Calculations on PdNi$_5$Sc$_6$ (space group Cmmm) with r2SCAN yield an intraband plasma frequency of 6.00 eV, a root mean square (RMS) electron velocity on the Fermi surface of 5.86 ×10⁵ m/s, a ρλ of 8.17 ×10⁻¹⁶ Ω m², a smallest principal plasma frequency of 5.90 eV, a plasma frequency along the direction where it is highest of 6.10 eV and a resistivity scaling figure of merit ρλ for the best axis of 7.90 ×10⁻¹⁶ Ω m². Calculations on FeSc$_5$ (space group C2/m) with r2SCAN (remark: metallic, and in good metals electrons carry most of the heat) yield a Pugh ratio (K/G) of 1.69, a longitudinal acoustic velocity of 5.46 km/s, a transverse sound velocity of 3.14 km/s, a mean sound velocity v$_m$ of 3.48 km/s, a Debye temperature (Θ$_D$) of 371 K and a minimum lattice thermal conductivity κ$_{min}$ of 0.84 W/m-K.